Computed values

zinc-blende gallium phosphide [F-43m, no. 216], complex formed by a zinc dopant on a gallium site and a phosphorus vacancy, most stable geometry for each charge state by r2SCAN meta-GGA (remark: not checked against measurements) => lowest principal value of the elastic dipole (positive if it expands the crystal) (charge +2, Fermi level at the valence band top) 7.5 eV, middle principal value of the elastic dipole (positive if it expands the crystal) (charge +2, Fermi level at the valence band top) 10.2 eV, highest principal value of the elastic dipole (positive if it expands the crystal) (charge +2, Fermi level at the valence band top) 10.2 eV
beta-gallium oxide, complex formed by a hafnium dopant on a gallium site and a magnesium dopant on a gallium site, most stable geometry for each charge state by HSE06 hybrid DFT (remark: not checked against measurements) => lowest principal value of the elastic dipole (positive if it expands the crystal) (charge 0) 11.1 eV, middle principal value of the elastic dipole (positive if it expands the crystal) (charge 0) 12.4 eV, highest principal value of the elastic dipole (positive if it expands the crystal) (charge 0) 12.8 eV
cubic BAs [F-43m], Si on As's site next to interstitial H, in its lowest form at each charge by HSE06 hybrid DFT (remark: the pair may not be bound; not checked against measurements) => lowest principal value of the elastic dipole (positive if it expands the crystal) (charge -2, Fermi level at the valence band top) 1.8 eV, middle principal value of the elastic dipole (positive if it expands the crystal) (charge -2, Fermi level at the valence band top) 2.1 eV, highest principal value of the elastic dipole (positive if it expands the crystal) (charge -2, Fermi level at the valence band top) 8.9 eV
theta-alumina, argon interstitial, in the lowest-lying minimum on its diffusion path by HSE06 hybrid DFT (remark: not checked against measurements) => lowest principal value of the elastic dipole (positive if it expands the crystal) (charge 0) 15.9 eV, middle principal value of the elastic dipole (positive if it expands the crystal) (charge 0) 24.2 eV, highest principal value of the elastic dipole (positive if it expands the crystal) (charge 0) 27.4 eV